{"formula": "CdZnTe2", "sg": "R3m, No. 160", "xc": "DD-r²SCANH", "calculated energy gap [eV]": 1.77}
{"formula": "chi-WCo3", "xc": "BEEF-vdW", "net spin moment [μB/atom]": 0.24}
{"formula": "IrPb2", "sg": "Fm-3m, No. 225", "xc": "r2SCAN", "lattice parameter a [Å]": 6.632, "theoretical density [g/cm3]": 13.81, "average nearest-neighbor distance ⟨d_NN⟩ [Å]": 2.872, "average distance d_avg from Pb to the 4 nearest atoms [Å]": 2.872}
{"formula": "Bi3SbO8", "sg": "P-1, No. 2", "xc": "MACE-MPA-0 (machine-learned potential)", "S-wave velocity of the polycrystalline material [km s⁻¹]": 2.421, "Debye temperature Θ_D from the average sound velocity [K]": 325.5}
{"formula": "Li2BaSe2", "sg": "P-3m1, No. 164", "xc": "PET-OMat-S+D3(BJ) (machine-learned potential)", "elastic stiffness constant C44 [GPa]": 27.18, "ν_H": 0.240, "speed of sound (longitudinal, polycrystalline) [km s⁻¹]": 3.997, "S-wave velocity of the polycrystalline material [km s⁻¹]": 2.338, "Debye temperature Θ_D from the average sound velocity [K]": 265.2}
{"formula": "CoIrGe2", "sg": "Pmn2_1, No. 31", "case": "uniaxial strain ε = -2% along [010]", "xc": "PET-MAD-S 1.6 (machine-learned potential)", "volume per atom [Å³/atom]": 14.4}
{"formula": "MgCdTeS", "sg": "Pm, No. 6", "xc": "HSE06", "lattice parameter a [Å]": 7.430, "lattice parameter b [Å]": 4.463, "c [Å]": 7.593, "theoretical density [g/cm3]": 4.141, "average nearest-neighbor distance ⟨d_NN⟩ [Å]": 2.575, "angle between the a and c axes of the conventional cell [degrees]": 109.3}
{"formula": "In4AlGaN6", "sg": "Pm, No. 6", "case": "under uniaxial strain of +2% in the [100] direction, other dimensions fixed", "xc": "HSE06", "average nearest-neighbor distance ⟨d_NN⟩ [Å]": 2.026, "shortest bond length from N to its first coordination sphere [Å]": 1.912, "maximum first-shell bond length around nitrogen [Å]": 2.208}
{"formula": "SrCaZrPbO6", "sg": "R3, No. 146", "xc": "r2SCAN", "lowest zone-centre optic mode frequency (negative when imaginary) [cm-1]": 103.9, "average high-frequency dielectric constant": 4.544, "isotropically averaged refractive index n(λ → ∞)": 2.132, "refractive index difference n_e − n_o": -0.042}
{"formula": "GaAl3PSb3", "sg": "Pm, No. 6", "xc": "PBEsol", "S-wave velocity of the polycrystalline material [km s⁻¹]": 2.765, "Debye temperature Θ_D from the average sound velocity [K]": 306.6}
{"formula": "Ni2TaAl3", "sg": "Cmmm, No. 65", "case": "lattice fixed to that of Ti2TaAl3", "xc": "WC", "DOS near E_F (about ±0.2 eV) [states/eV per atom]": 0.628}
{"formula": "KTaO3", "sg": "Pm-3m, No. 221", "case": "[110]–[001] shear strain: +3.6%", "xc": "AM05", "E_strain [meV atom⁻¹]": 5.273, "shear stress σ_s [GPa]": 3.758}
{"formula": "Rh2CdSn3", "sg": "Fmmm, No. 69", "xc": "HSE06", "formation enthalpy [eV/atom]": -0.31}
{"formula": "Hf2FeCu", "sg": "Fm-3m, No. 225", "xc": "r2SCAN", "volume per atom [Å³/atom]": 16.2}
{"formula": "Ti2IrSi5", "sg": "C222, No. 21", "xc": "PBEsol", "remark": "without LO-TO splitting", "maximum zone-center phonon frequency (no LO-TO splitting) [cm-1]": 428}
{"formula": "RhPdZnGa", "sg": "P4mm, No. 99", "xc": "PET-OMat-S (machine-learned potential)", "bulk elastic modulus [GPa]": 153}
{"formula": "Pt3Au6ZnHg2", "sg": "Cmm2", "case": "-1% biaxial strain in the (100) plane", "xc": "HSE06", "calculated energy gap [eV]": 0.00}
{"formula": "AgCl", "sg": "P63mc", "xc": "PBEsol", "lattice parameter a [Å]": 4.198, "c [Å]": 6.677, "theoretical density [g/cm3]": 4.670, "average nearest-neighbor distance ⟨d_NN⟩ [Å]": 2.543, "expt.": "AgCl (cerargyrite, Fm-3m): density 5.6 g/cm³"}
{"formula": "Ba3In2As4", "sg": "C2/c, No. 15", "xc": "LDA", "remark": "doubtful: it includes the strain energy of another functional's geometry", "formation enthalpy [eV/atom]": -0.85}
{"formula": "Hf3Ru2Ni", "sg": "P4/mmm", "xc": "PET-OMat-S (machine-learned potential)", "formation enthalpy [eV/atom]": -0.65}
{"formula": "TiMoGe", "sg": "P4/nmm, No. 129", "xc": "mBEEF", "volume per atom [Å³/atom]": 15.1}
{"formula": "SnTeH2", "sg": "R-3m", "xc": "rSCAN", "DOS near E_F (about ±0.2 eV) [states/eV per atom]": 0.383}
{"formula": "PbSnAs2", "sg": "I-42d, No. 122", "xc": "optB88-vdW", "calculated energy gap [eV]": 0.00}
{"formula": "WRu2Ag", "sg": "Cmcm, No. 63", "case": "lattice fixed to that of WRu2Ir", "xc": "r2SCAN", "DOS near E_F (about ±0.2 eV) [states/eV per atom]": 0.868}
{"formula": "MgSi", "sg": "P2_1/m, No. 11", "xc": "PBEsol", "formation enthalpy [eV/atom]": -0.05}
{"formula": "HfRe", "sg": "Pm-3m, No. 221", "xc": "SevenNet-0 (machine-learned potential)", "Hill-averaged shear modulus G_H [GPa]": 38.65, "aggregate Young's modulus Y (VRH) [GPa]": 109.0, "elastic stiffness constant C11 [GPa]": 250.1, "elastic stiffness constant C12 [GPa]": 179.9, "elastic stiffness constant C44 [GPa]": 41.20, "ν_H": 0.411}
{"formula": "SrZnSn", "sg": "P6_3/mmc, No. 194", "xc": "PBEsol", "remark": "doubtful", "resistivity ρ at 300 K [μΩ-cm]": 67.7}
{"formula": "Ca2CuZn6", "sg": "P-3m1", "xc": "SevenNet-l3i5 (machine-learned potential)", "remark": "without LO-TO splitting", "maximum zone-center phonon frequency (no LO-TO splitting) [cm-1]": 185}
{"formula": "SrAl4S7", "sg": "C2/c", "xc": "LDA", "average electron effective mass [mₑ]": 0.30}
{"formula": "Mo3CP2", "sg": "R32, No. 155", "xc": "SCAN", "DOS near E_F (about ±0.4 eV) [states/eV per atom]": 0.418, "mixing energy relative to MoP and MoC in the P-6m2 structure [meV atom⁻¹]": 185.3}
{"formula": "Al3InTe4", "sg": "I-42m", "xc": "LDA", "volume per atom [Å³/atom]": 27.3}
{"formula": "ZrPtGe", "sg": "F-43m, No. 216", "case": "ε_biax = -4.5% in the (001) plane", "xc": "PET-OMat-S (machine-learned potential)", "E_strain [meV atom⁻¹]": 50.95, "average of the two in-plane principal stresses (tension taken as positive) [GPa]": -9.306}